DFT results

We ran PBEsol on randomly distributed substitutional Sn on Si sites in orthorhombic nickel monosilicide (NiSi) (Pnma) (12.0 defects per 100 lattice sites, i.e. 24% of the Si sublattice) and found that its typical spacing from one tin atom to the closest other tin atom is 3.18 Å, its typical nearest-neighbor distance from Sn to Si is 2.86 Å, its typical nearest-neighbor distance from Sn to Ni is 2.46 Å, its typical spacing from one silicon atom to the closest other silicon atom is 2.71 Å, its typical nearest-neighbor distance from Si to Ni is 2.28 Å and its typical spacing from one nickel atom to the closest other nickel atom is 2.60 Å.